First-principles data

r2SCAN+rVV10 run on ordered Sr₀.₅Ca₀.₅NbO₃ (I4̄2m, #121), (100) facet, 5.6 Å thick layer finished: density of states within about 0.2 eV of the Fermi level = 0.562 states/eV per atom
DFT-r2SCAN run on Gd₂Nb₂PO₇ (P1, #1), intermediate pair configuration finished: net spin moment of the cell = 28 μB, largest spin moment on one atom = 6.753 μB
HSEsol run on Zr2TiRuN4 (P21/m) finished: density of states within about 0.4 eV of the Fermi level = 0.179 states/eV per atom
PET-MAD-S 1.6 (machine-learned potential) run on scandium ruthenium germanide (Sc₆RuGe₂) (P6̄2m, #189) finished: shear modulus (Hill average) = 38.72 GPa, Young's modulus (Hill average) = 99.49 GPa, elastic constant C11 = 127.7 GPa, elastic constant C12 = 53.27 GPa, elastic constant C13 = 59.44 GPa, elastic constant C33 = 97.34 GPa
SevenNet-l3i5 (machine-learned potential) run on yttrium nickel phosphide (YNi₄P₂) (P4₂/mnm, #136) finished: energy of formation = -0.86 eV per atom
DFT-r2SCAN run on ordered Mg₀.₁₂₅Cd₀.₁₂₅Zn₀.₇₅O (Pm, #6), neutral Zn monovacancy (VZn) (site 1 of 6), calculated in a cell of 32 atoms finished: net spin moment of the cell = 1.999 μB, largest spin moment on one atom = 0.412 μB
EAM (force field) run on Pt-Au-Cu-Pd compound Pt₂AuCuPd₄ (I4/mmm, #139) finished: volume = 14.6 Å³ per atom
DFT-PBEsol run on AlInGa₁₀P₈As₄ (Cm, #8) finished: hole mass (harmonic mean over directions) = 0.169 m_e, energy of mixing from InGa5P4As2 and AlGa5P4As2 in the P3m1 structure = -1.740 meV/atom